DFT-r2SCAN run on W2Cr2P3N in P3m1 (remark: doubtful: it includes the strain energy of another functional's geometry) finished: energy of mixing from WCrN2 and WCrP2 in the P3m1 structure = 103.1 meV/atom